Within HSE06 on r²SCAN+rVV10 geometries, magnesium and hafnium co-doped zinc blende Al0.75Sc0.25N, 8.33 at.% Mg and 8.33 at.% Hf on the cation sublattice (no applied stress, one SQS realization with cell contents Al28Sc12Hf4Mg4N48) (remark: not checked against measurements) is found to have a valence band top measured from that of the wurtzite phase, using anion alignment of -0.03 eV and a CBM relative to wurtzite CBM (aligned at the anions) of -0.34 eV.

(Ca, Ge)-codoped AlN in the rocksalt structure (25% and 25% of cation sites, respectively) (no applied stress, one SQS realization with cell contents Al24Ca12Ge12N48) was studied in HSE06 on r²SCAN+rVV10 geometries (remark: not checked against measurements), where its valence band top measured from that of the wurtzite phase, using anion alignment equals -0.27 eV and its CBM relative to wurtzite CBM (aligned at the anions) equals 0.24 eV.

Within HSE06 on r²SCAN+rVV10 geometries, (In, La)-codoped AlN in the rocksalt structure (8.33% and 8.33% of cation sites, respectively) (no applied stress, one SQS realization with cell contents Al40In4La4N48) (remark: not checked against measurements) is found to have a valence band top measured from that of the wurtzite phase, using anion alignment of 0.11 eV and a CBM relative to wurtzite CBM (aligned at the anions) of 0.23 eV.

zinc blende Al0.67Sc0.33N with C on 4.17% of the anion sites and O on 4.17% of the anion sites (no applied stress, one SQS realization with cell contents Al32Sc16C2N44O2) was studied in HSE06 on r²SCAN+rVV10 geometries (remark: not checked against measurements), where its valence band top measured from that of the wurtzite phase, using anion alignment equals 0.07 eV and its CBM relative to wurtzite CBM (aligned at the anions) equals -0.59 eV.

(Li, Ta)-codoped AlN in the rocksalt structure (4.17% and 4.17% of cation sites, respectively) (no applied stress, one SQS realization with cell contents Al44Li2Ta2N48) was studied in HSE06 on r²SCAN+rVV10 geometries (remark: not checked against measurements), where its valence band top measured from that of the wurtzite phase, using anion alignment equals 0.24 eV and its CBM relative to wurtzite CBM (aligned at the anions) equals -0.47 eV.

Within HSE06 on r²SCAN+rVV10 geometries, (Na, In)-codoped ZnO in the rocksalt structure (4.17% and 4.17% of cation sites, respectively) (no applied stress, one SQS realization with cell contents Zn44Na2In2O48) (remark: not checked against measurements) is found to have a valence band top measured from that of the wurtzite phase, using anion alignment of 0.01 eV and a CBM relative to wurtzite CBM (aligned at the anions) of 0.28 eV.

titanium-doped zinc blende ZnO, 4.17% of cation sites, with vacancy compensation on 4.17% of cation sites (no applied stress, one SQS realization with cell contents Zn44Ti2O48) was studied in HSE06 on r²SCAN+rVV10 geometries (remark: not checked against measurements), where its valence band top measured from that of the wurtzite phase, using anion alignment equals 0.08 eV and its CBM relative to wurtzite CBM (aligned at the anions) equals -0.13 eV.

the layered hexagonal polymorph of Al0.75Sc0.25N (kept unbuckled) containing 4.17% hafnium in its cation sublattice and 4.17% carbon in its anion sublattice (no applied stress, one SQS realization with cell contents Al34Sc12Hf2C2N46) was studied in HSE06 on r²SCAN+rVV10 geometries (remark: not checked against measurements), where its valence band top measured from that of the wurtzite phase, using anion alignment equals 1.01 eV and its CBM relative to wurtzite CBM (aligned at the anions) equals -0.33 eV.

zinc blende ZnO with Co on 16.7% of the cation sites (stress-free, one quasi-random Zn40Co8O48 cell) was studied in HSE06 on r²SCAN+rVV10 geometries (remark: not checked against measurements; an electronic state is unsure), where its valence band top measured from that of the wurtzite phase, using anion alignment equals -0.09 eV and its CBM relative to wurtzite CBM (aligned at the anions) equals -0.11 eV.

rock salt Zn0.67Mg0.33O with Ce on 2.08% of the cation sites and compensating vacancies on 2.08% of the cation sites (stress-free, one quasi-random Zn30Mg16CeO48 cell) was studied in HSE06 on r²SCAN+rVV10 geometries (remark: not checked against measurements), where its valence band top measured from that of the wurtzite phase, using anion alignment equals 0.16 eV and its CBM relative to wurtzite CBM (aligned at the anions) equals 0.59 eV.

Within HSE06 on r²SCAN+rVV10 geometries, layered hexagonal phase of ZnO containing sodium at 4.17% and yttrium at 4.17% of the cation sites, constrained to stay flat (no applied stress, one SQS realization with cell contents Zn44Na2Y2O48) (remark: not checked against measurements) is found to have a valence band top measured from that of the wurtzite phase, using anion alignment of 0.01 eV and a CBM relative to wurtzite CBM (aligned at the anions) of 0.03 eV.

Within HSE06 on r²SCAN+rVV10 geometries, layered hexagonal phase of AlN containing beryllium at 12.5% and zirconium at 12.5% of the cation sites, constrained to stay flat (no applied stress, one SQS realization with cell contents Al36Be6Zr6N48) (remark: not checked against measurements) is found to have a valence band top measured from that of the wurtzite phase, using anion alignment of 1.22 eV and a CBM relative to wurtzite CBM (aligned at the anions) of 0.06 eV.

Within HSE06 on r²SCAN+rVV10 geometries, layered hexagonal (held flat) GaN with Zn on 12.5% of the cation sites and Ge on 12.5% of the cation sites (stress-free, one quasi-random Ga36Zn6Ge6N48 cell) (remark: not checked against measurements) is found to have a valence band top measured from that of the wurtzite phase, using anion alignment of 0.19 eV and a CBM relative to wurtzite CBM (aligned at the anions) of -0.01 eV.

Within HSE06 on r²SCAN+rVV10 geometries, (Ca, Sn)-codoped GaN in the rocksalt structure (25% and 25% of cation sites, respectively) (no applied stress, one SQS realization with cell contents Ga24Ca12Sn12N48) (remark: not checked against measurements) is found to have a valence band top measured from that of the wurtzite phase, using anion alignment of -0.50 eV and a CBM relative to wurtzite CBM (aligned at the anions) of 0.57 eV.

Within HSE06 on r²SCAN+rVV10 geometries, zinc blende AlN with Be on 25% of the cation sites and Si on 25% of the cation sites (stress-free, one quasi-random Al24Be12Si12N48 cell) (remark: not checked against measurements) is found to have a valence band top measured from that of the wurtzite phase, using anion alignment of -0.24 eV and a CBM relative to wurtzite CBM (aligned at the anions) of -1.58 eV.

rock salt GaN with Mg on 18.8% of the cation sites and compensating vacancies on 6.25% of the N sites (stress-free, one quasi-random Ga39Mg9N45 cell) was studied in HSE06 on r²SCAN+rVV10 geometries (remark: not checked against measurements), where its valence band top measured from that of the wurtzite phase, using anion alignment equals 0.32 eV and its CBM relative to wurtzite CBM (aligned at the anions) equals 0.91 eV.

Within HSE06 on r²SCAN+rVV10 geometries, nonpolar layered hexagonal Zn0.67Mg0.33O in which the layers are held flat, lithium substitutes for 4.17% of the cations and 2.08% of the oxygen sites are left empty to compensate (no applied stress, one SQS realization with cell contents Zn30Mg16Li2O47) (remark: not checked against measurements) is found to have a valence band top measured from that of the wurtzite phase, using anion alignment of 0.35 eV and a CBM relative to wurtzite CBM (aligned at the anions) of 0.05 eV.

Within HSE06 on r²SCAN+rVV10 geometries, beryllium and titanium co-doped zinc blende AlN, 25 at.% Be and 25 at.% Ti on the cation sublattice (no applied stress, one SQS realization with cell contents Al24Be12Ti12N48) (remark: not checked against measurements) is found to have a valence band top measured from that of the wurtzite phase, using anion alignment of -0.27 eV and a CBM relative to wurtzite CBM (aligned at the anions) of -0.45 eV.